Computed values

crystal  symmetry  case  functional  result
Ru₄Pd₂Ni₂Si₅Ge₃  Cm  -  r2SCAN  D_calc 8.150 g/cm^3; mean nearest-neighbor separation 2.400 Å; unit-cell edge length a 11.19 Å; unit-cell parameter b 6.233 Å; lattice constant c 8.474 Å; conventional unit cell angle β 131.1 °
Al₂MoO₆  P4₂/mnm  -  PET-MAD-S 1.6 (machine-learned potential)  volume per atom 10 Å^3/atom
Ti₂Cr₂CN₃  R3̄m  neutral vacancy on the Cr sublattice, 32-atom cell, from the pure elements  r2SCAN+rVV10  defect formation energy 2.4 eV
Zr₅Ge₃O  P3̄1m  Pb at the Zr position (8-fold site), 1 in 30  r2SCAN  unit-cell edge length a 8.030 Å; lattice constant c 5.629 Å; average distance from the dopant site to its 8 nearest neighbors 2.893 Å; atomic volume change ΔΩ/Ω0 0.883 %
(112̄0) RhAl₃ surface  P6₃/mmc  4.3 Å film  MS0  calculated Eg 0.0 eV
Ni₉Al₂Ge  P4/mmm  -  r2SCAN  unit-cell edge length a 3.528 Å; lattice constant c 10.60 Å
GaB₂P₂Sb  P3m1  Ge at the P position (next to 3 B and 1 Ga), 1 in 8  GAM  substitutional energy 0.3 eV
(112̄0) LuTlS₂ surface  R3̄m  5.8 Å film  PBEsol  ionisation energy 4.3 eV